Simulation summary

Q: What does r²SCAN+rVV10 give for a free-standing ZrO$_2$ slab (parent phase: polar orthorhombic Pca21, orientation: (001), cation layers: 6) (polar axis c, 1×2 cell, 2 OH⁻ on the positive face and 2 H⁺ on the negative face, co-doped with 1 La for Zr and 1 F for O per 53 Å² cell, dopants in the outermost cation layer at the positive face) (remark: not checked against measurements)?
A: The mean effective coordination number of La is 5.2, the mean bond length of La is 2.405 Å, the mean Bader charge of La is 2.19 e, the mean number of cations bound to F is 2, the mean bond length of F is 2.370 Å and the mean Bader charge of F is -0.80 e.